| crystal | space group | system | method | remark | result |
|---|---|---|---|---|---|
| Sc2AlSe | R3m | on the lattice of Sc2InSe | rSCAN | - | density of states within about 0.2 eV of the Fermi level 0.654 states/eV per atom; mean Fermi velocity 3.053 10⁵ m/s |
| ordered Ba0.5Ca0.5RuO3 | P3m1, #156 | - | SevenNet-0 (machine-learned potential) | - | elastic constant C11 75.06 GPa; elastic constant C12 25.82 GPa; elastic constant C13 11.32 GPa; elastic constant C33 146.5 GPa; elastic constant C44 -121.5 GPa |
| YScZnIn | P4/nmm, #129 | - | r2SCAN | - | density of states within about 0.4 eV of the Fermi level 0.607 states/eV per atom; energy relative to the F-43m order -11.09 meV/atom |
| Cd2Zn3Ga3 | R32 | +3% biaxial strain in the (0001) plane | r2SCAN | doubtful | density of states within about 0.2 eV of the Fermi level 0.346 states/eV per atom |
| ordered In0.5Al0.5Te | Pnma, #62 | - | vdW-DF-cx | doubtful: it includes the strain energy of another functional's geometry | energy relative to the I4/mcm structure 86.71 meV/atom |
| Zn3Se2Te | P3m1, #156 | - | r2SCAN | - | electron effective mass 0.12 electron masses |
| Sr2PbO4 | I4/mmm, #139 | - | revTPSS | - | electron effective mass 0.38 electron masses |
| BaRhSO6 | P312, #149 | - | PBEsol | - | formation energy -1.51 eV per atom |
| CBrN | Pmmn | -0.8% biaxial strain in the (010) plane | HSE06+D3 | - | computed band gap 6.50 eV |
| ordered In0.75Ga0.25As | I4/mmm, #139 | at 0.5 GPa | PET-OMat-S (machine-learned potential) | - | volume 22.7 Å³ per atom |
| C8H9NSe | P-1 | -0.75% biaxial strain in the (001) plane | r2SCAN+D3(BJ) | doubtful | hole mass (harmonic mean over directions) 2.539 m_e |
| SrScAgTe3 | C2/m | - | optPBE-vdW | - | computed smallest direct gap 0.467 eV |
| VWO5 | Cm, #8 | - | PBEsol | - | volume 12.6 Å³ per atom |
| NaLiGeTeO6 | R3 | on the lattice of NaLiTiTeO6 | r2SCAN | - | electron effective mass 0.47 electron masses |
| ordered NbReS3.5Te0.5 | Pm, #6 | +1.5% uniaxial strain along [010] | rVV10 | - | volume 20.1 Å³ per atom |
| LaAuS2 | Pnnm, #58 | - | vdW-DF | - | electron effective mass 0.48 electron masses |